Calculated properties

When MoCl₅ on clean Ru(0001) (molecular adsorption, coverage 0.99 nm⁻²) is calculated with rev-vdW-DF2 (remark: the same calculation in r2SCAN+rVV10 missed its lab check), the ΔE_ads (negative means binding) is -5.31 eV. When MoO2Cl2 adsorbed on a full inhibitor layer of 3-hexyne (bound by hexyne → C6H9* + ½ H2; 2.8 per nm²), less one molecule per cell, on pristine TiN(100) (supercell area of 1.78 nm²) is calculated with r²SCAN+rVV10 (remark: its electronic state is in doubt), the shortest O–Ti distance between the molecule and the surface (O in the molecule, Ti in the surface) is 1.87 Å, the shortest Mo–N distance between the molecule and the surface (Mo in the molecule, N in the surface) is 2.02 Å, the h(Mo) of the precursor above the uppermost heavy atom of the unperturbed layer is -2.7 Å and the sum of the Bader net atomic charges over the adsorbed molecule is -1.63 e. When the band of the wag of NH2 bonded to Ga (mixed with the rock of NH2 bonded to Ga; the highest in wavenumber of 3 such; 6 modes per cell) on GaN(0001), with NH2 on three in four of the top Ga atoms and NH3 on the rest (1.0 nm² cell) is calculated with r²SCAN+rVV10 (remark: not checked against measurements; the slab has an unscreened polarization field), the IR band intensity per simulation cell (electric field along the surface normal) is 59 km/mol. We ran DFT (r2SCAN) on N segregated at the Σ5 (310)[001] symmetric tilt grain boundary in fcc Ir (ground-state solute position, one solute per 0.94 nm² of boundary) and found that its shortest N-Ir distance from the solute is 1.93 Å, its net Bader charge of the N solute is -0.88 e and its V_Vor(N solute) is 10.7 Å^3. When an O atom (bonded to 2 In and 1 Ga; to 3 In and 1 Ga without the defect; 3.90 Å from the defect) at interstitial H (charge +1; as a hydroxyl; nearest metals Ga at 2.4 Å, Ga at 2.5 Å, In at 2.5 Å, In at 2.6 Å and Zn at 3.3 Å) in amorphous InGaZnO4 is calculated with HSE06 on r²SCAN geometries (remark: such values missed their lab check; a learned potential made the glass), the ¹⁷O C_Q is -3.18 MHz. When gaseous AlMe(NEtMe) (name: (ethylmethylamido)(methyl)aluminium) is calculated with ωB97M-V//ωB97X-D3(BJ), the Al 3p AO contribution to the ionized MO (vertical ionization) is 39 %, the Al 3s AO contribution to the ionized MO (vertical ionization) is 33 %, the C 2p AO contribution to the ionized MO (vertical ionization) is 12 %, the contribution from outside the free atoms' occupied shells to the orbital emptied by vertical ionisation is 6 % and the root-mean-square radius of the orbital emptied on vertical ionisation is 1.8 Å. When the gas-phase dissociative electron attachment e⁻ + MePO3H2 → CH3P(O)OH⁻ + OH (parent molecule: methylphosphonic acid) is calculated with B2GP-PLYP-D3(BJ)//ωB97X-D3(BJ) (remark: not checked against measurements), the Eth (thermochemical, 0 K) is 3.29 eV. When Ca₃Pd₂ (R3̄, #148) (structure optimized with r2SCAN) is calculated with r²SCAN + Boltzmann transport with a constant relaxation time (remark: this method missed its lab check on Hall coefficients for a constant mean free path; a component's sign depends on the scattering that is assumed), the ordinary low-field Hall coefficient RH for B ∥ a at 295 K (negative for electrons) is -3.17 ×10⁻¹⁰ m³/C, the ordinary part of the weak-field Hall coefficient at 295 K for H//c (RH < 0 if electron-like) is -11.3 ×10⁻¹⁰ m³/C and the ordinary ⟨RH⟩ (295 K, B → 0, orientation average) is -5.87 ×10⁻¹⁰ m³/C. When the gas-phase oxidative addition NbCp(CO)3 + SiH4 → NbH(SiH3)Cp(CO)3 is calculated with r²SCAN-D4//ωB97X-D3(BJ) (remark: the same calculation in ωB97M-V missed its lab check on transition metals' reaction enthalpies), the enthalpy of reaction at 298 K is -95.9 kJ mol⁻¹. When MoF₃ (R3̄c, #167) is calculated with optB88-vdW//rev-vdW-DF2 (remark: not checked against measurements; has imaginary modes; open d shells are described poorly without a U), the harmonic-phonon reaction enthalpy for formation from solid Mo and F₂ gas (298 K, 1 bar) is -2.384 eV/atom. We ran hybrid DFT (HSE06) on an In_Si-Feᵢ pair in diamond cubic Si (charge 0, spin 3/2, about C2v symmetry, nucleus: Si with 4 Si at 2.35 to 2.36 Å, 5.95 Å from the atom with the most spin, mean of 2 alike) (remark: the isotropic part lacks core polarization) and found that its isotropic hyperfine constant a(²⁹Si) is -3.53 MHz and its anisotropic part b of the silicon-29 hyperfine interaction (where A∥ = a + 2b) is -0.39 MHz. We ran B2GP-PLYP-D3(BJ)//ωB97X-D3(BJ) on the gas-phase ion-pair formation e⁻ + GeCl2(OiPr) → GeCl2⁻ + OiPr⁺ (rearranged) + e⁻ (remark: not checked against measurements) and found that its Eth (thermochemical, 0 K) is 6.05 eV.